## LaMg₅Ge₂ (Immm, orthorhombic)
r2SCAN meta-GGA results
germanium 4p occupation number per atom: 4.0
Ge 4p-band center vs. EF (occupied states): -2.85 eV

## AgIn₆Ga₂ (C2/m, monoclinic)
r2SCAN meta-GGA results
gallium 4s occupation number per atom: 1.3
Ga 4s-band center vs. EF (occupied states): -5.69 eV
gallium 4p occupation number per atom: 2.1
Ga 4p-band center vs. EF (occupied states): -3.60 eV

## Zr₃NiCuAuAl₃ (P6̄, hexagonal)
r2SCAN meta-GGA results
gold 5d occupation number per atom: 9.4
Au 5d-band center vs. EF (occupied states): -5.77 eV
aluminum 3p occupation number per atom: 2.5
Al 3p-band center vs. EF (occupied states): -3.09 eV

## CaLa12In3 (P4/mmm)
r2SCAN meta-GGA results
indium 5p occupation number per atom: 2.1
In 5p-band center vs. EF (occupied states): -1.20 eV

## La₃Ag₂Si₄ (C2/m, monoclinic)
r2SCAN meta-GGA results
silicon 3p occupation number per atom: 3.0
Si 3p-band center vs. EF (occupied states): -2.67 eV

## TaNiRuZn (F4̄3m, cubic)
r2SCAN meta-GGA results
tantalum 5d occupation number per atom: 4.0
Ta 5d-band center vs. EF (occupied states): -3.30 eV
nickel 3d occupation number per atom: 8.8
Ni 3d-band center vs. EF (occupied states): -2.57 eV
ruthenium 4d occupation number per atom: 7.6
Ru 4d-band center vs. EF (occupied states): -2.89 eV

## Sc₃RhZn₃Ge₂ (P6̄2m, hexagonal)
r2SCAN meta-GGA results
scandium 3d occupation number per atom: 1.9
Sc 3d-band center vs. EF (occupied states): -2.00 eV
rhodium 4d occupation number per atom: 8.7
Rh 4d-band center vs. EF (occupied states): -2.29 eV
zinc 3d occupation number per atom: 9.9
Zn 3d-band center vs. EF (occupied states): -7.29 eV

## Y₄Sn₂Sb (I4̄2d, tetragonal)
r2SCAN meta-GGA results
yttrium 4d occupation number per atom: 2.0
Y 4d-band center vs. EF (occupied states): -2.20 eV
tin 5s occupation number per atom: 1.4
Sn 5s-band center vs. EF (occupied states): -7.54 eV
tin 5p occupation number per atom: 3.2
Sn 5p-band center vs. EF (occupied states): -2.06 eV

## ZrTi₂NiPd₃As₄ (Pm, monoclinic)
r2SCAN meta-GGA results
palladium 4d occupation number per atom: 9.2
Pd 4d-band center vs. EF (occupied states): -3.78 eV
arsenic 4s occupation number per atom: 1.6
As 4s-band center vs. EF (occupied states): -12.14 eV
arsenic 4p occupation number per atom: 3.8
As 4p-band center vs. EF (occupied states): -4.22 eV

## Cd₃AsCl₃ (Pnma, orthorhombic)
r2SCAN+rVV10 results
cadmium 4d occupation number per atom: 10
Cd 4d-band center vs. VBM (occupied states): -7.54 eV
arsenic 4s occupation number per atom: 1.8
As 4s-band center vs. VBM (occupied states): -9.52 eV
arsenic 4p occupation number per atom: 4.5
As 4p-band center vs. VBM (occupied states): -0.92 eV

## La₂Ni₄Ga₃Sn (P4̄m2, tetragonal)
r2SCAN meta-GGA results
lanthanum 5d occupation number per atom: 2.2
La 5d-band center vs. EF (occupied states): -2.64 eV
lanthanum 4f occupation number per atom: 0.2
La 4f-band center vs. EF (occupied states): -1.67 eV
nickel 3d occupation number per atom: 8.9
Ni 3d-band center vs. EF (occupied states): -1.82 eV

## TlGd(SeO4)2 (P-3m1)
r2SCAN meta-GGA results
gadolinium 4f occupation number per atom: 7.1
Gd 4f-band center vs. VBM (occupied states): -2.18 eV
selenium 4p occupation number per atom: 1.4
Se 4p-band center vs. VBM (occupied states): -5.14 eV
oxygen 2p occupation number per atom: 4.8
O 2p-band center vs. VBM (occupied states): -1.93 eV